Simulation summary

PW91 run on Ag3Cu3Sn2 in Pmm2, at 10 GPa finished: DOS within ~0.2 eV of E_F = 0.256 states/eV per atom
r2SCAN run on intermetallic InCd3 in Pm-3m, cubic, using the NbCd3 cell parameters finished: DOS within ~0.2 eV of E_F = 0.277 states/eV per atom, average Fermi velocity = 15.72 10⁵ m/s, modulus of rigidity (Hill average) = 15.51 GPa, E_VRH = 44.47 GPa, C11 = 166.2 GPa, C12 = 83.96 GPa
r2SCAN run on Mo2Ti2CN3 in R3m, rhombohedral, using the Zr2Ti2CN3 cell parameters finished: DOS within ~0.2 eV of E_F = 0.475 states/eV per atom
PBEsol run on Co3Cu2 in C2/m, +0.8% biaxial strain in the (100) plane finished: DOS within ~0.2 eV of E_F = 1.031 states/eV per atom, electron spin polarization in an energy window around E_F = -68.38 %, largest local spin magnetic moment μ_spin = 1.622 Bohr magnetons, strain energy per atom = 0.716 meV/atom, average in-plane stress (σ_xx + σ_yy)/2 (tensile > 0) = 1.752 GPa
LDA run on Co3NiSi4 in R3, at 3 GPa finished: DOS within ~0.2 eV of E_F = 0.377 states/eV per atom
LAK run on vanadium tantalum oxide (VTaO4) in I-4m2, tetragonal, (110)-plane biaxial strain: -3%, cell clamped out of plane finished: DOS within ~0.2 eV of E_F = 0.075 states/eV per atom, electron spin polarization in an energy window around E_F = 98.47 %, largest local spin magnetic moment μ_spin = 1.862 Bohr magnetons, strain energy per atom = 33.23 meV/atom, average in-plane stress (σ_xx + σ_yy)/2 (tensile > 0) = -13.36 GPa
r2SCAN+D3(BJ) run on Lu2CNIBr, freestanding sheet finished: DOS within ~0.2 eV of E_F = 0.150 states/eV per atom
LDA run on cubic CaMoO3 (remark: doubtful) finished: DOS within ~0.2 eV of E_F = 0.340 states/eV per atom